[r2SCAN+SOC] MgZr2In [I4/mmm, no. 139], (100) facet, 8.7 Å slab: density of states within about 0.2 eV of the Fermi level = 0.986 states/eV per atom
[r²SCAN] Pt2Pd3Zn2 [C2/m, no. 12]: density of states within about 0.2 eV of the Fermi level = 0.573 states/eV per atom
[DFT-LDA] Sc6As5Se [C2/m], (010) surface, 11.5 Å film: density of states within about 0.2 eV of the Fermi level = 0.360 states/eV per atom
[r²SCAN] Ti2Cr2CN3 [R-3m, no. 166], (11-20) facet, 7.4 Å slab: density of states within about 0.2 eV of the Fermi level = 0.524 states/eV per atom, spin polarisation near the Fermi level = 27.07 %, largest spin moment on one atom = 2.200 μB
[r²SCAN] PdCu4Zn5 [P4/mmm], (110) surface, 4.2 Å film (remark: doubtful): density of states within about 0.2 eV of the Fermi level = 0.369 states/eV per atom
[r²SCAN] thorium monoantimonide, (110) film, about 11 Å thick, with gadolinium in place of the outermost thorium: density of states within about 0.2 eV of the Fermi level = 0.475 states/eV per atom, spin polarisation near the Fermi level = 37.48 %, largest spin moment on one atom = 7.266 μB
[GGA-PBEsol] SrAuP, (100) film, about 8 Å thick (on the ordered crystal's own axes), with Cu for the outermost Au: density of states within about 0.2 eV of the Fermi level = 0.292 states/eV per atom
[GGA-PBEsol] Au5Zn4Ge [P4/mmm, no. 123], (101) facet, 6.3 Å slab: density of states within about 0.2 eV of the Fermi level = 0.367 states/eV per atom